Computed values

SevenNet-l3i5 (machine-learned potential) predicts that neutral V_{O} (next to 2 Sn and 1 Ti) in O4SnTi [Pmn21] (relative to the pure elements, supercell of 24 atoms) has a defect formation energy of 3.9 eV.
rev-vdW-DF2 gives neutral W_{Mo} in MoSe2Te2W [P-6m2] (relative to the pure elements, supercell of 24 atoms) a defect formation energy of 0.7 eV.
DFT-PBEsol predicts that neutral Vac_{C} (next to 3 Ga and 1 V) in C2GaV [R3m] (relative to the pure elements, supercell of 28 atoms) (remark: doubtful: it includes the strain energy of another functional's geometry) has a defect formation energy of 0.4 eV.
DFT-r2SCAN gives a neutral Cu vacancy in CuGaS2 [Pmn21] (32-atom cell, from the pure elements) a defect formation energy of 0.5 eV.
DFT-r2SCAN predicts that neutral V_{Nb} in ordered Ta0.5Nb0.5Te4 [P422] (relative to the pure elements, supercell of 40 atoms) (remark: doubtful: it includes the strain energy of another functional's geometry) has a defect formation energy of 2.1 eV.
DFT-r2SCAN gives neutral V_{C} (next to 3 Ta and 3 Zr) in C3Ta2Zr [P-3m1] (relative to the pure elements, supercell of 24 atoms) (remark: doubtful: it includes the strain energy of another functional's geometry) a defect formation energy of 1.3 eV.
DFT-PBEsol predicts that neutral V_{Ge} (site 5 of 6) in Ge6S2SeTe3 [P1] (relative to the pure elements, supercell of 24 atoms) has a defect formation energy of 0.7 eV.
DFT (LDA) gives a neutral O vacancy (site 2 of 3) in GeSi3O8 [Cmmm] (24-atom cell, from the pure elements) (remark: doubtful: it includes the strain energy of another functional's geometry) a defect formation energy of 5.9 eV.
DFT-r2SCAN gives neutral S_{i} in CdMgS4Zn2 [P3m1] ((0001) biaxial strain ε = +1.5%, 32-atom cell, relative to the pure elements) (remark: doubtful: it includes the strain energy of another functional's geometry) a defect formation energy of 1.8 eV.
PET-MAD-S 1.6 (machine-learned potential) predicts that neutral H_{i} in HfO8Sn3 [Cmmm] (relative to the pure elements, supercell of 24 atoms) has a defect formation energy of 0.4 eV.
DFT-PBEsol gives neutral V_{Si} in orthorhombic PtSi (32-atom supercell, Si-rich conditions) a defect formation energy of 1.0 eV.
PET-OMat-S (machine-learned potential) gives neutral V_{Fe} (next to 4 Fe and 4 Sn) in Fe3Sn [Fm-3m] (32-atom supercell, Sn-rich conditions) a defect formation energy of 0.2 eV.
DFT-PBEsol predicts that neutral V_{Ge} (site 3 of 5) in ordered Si0.5Ge2.5N4 [Cc] (relative to the pure elements, supercell of 28 atoms) has a defect formation energy of 9.5 eV.
PET-OMat-S (machine-learned potential) gives a neutral La vacancy in LaSb2 [Cmce] (24-atom cell, Sb-rich) a defect formation energy of 1.0 eV.
MACE-MPA-0+D3(BJ) (machine-learned potential) gives neutral V_{O} (site 1 of 6) in ordered Hf0.75Zr0.25O2 [Amm2] (relative to the pure elements, supercell of 24 atoms) a defect formation energy of 6.0 eV.
DFT-PBEsol gives neutral F_{i} in ordered Sn0.25Si0.25Ge0.5 [R3m] (relative to the pure elements, supercell of 32 atoms) a defect formation energy of -2.1 eV.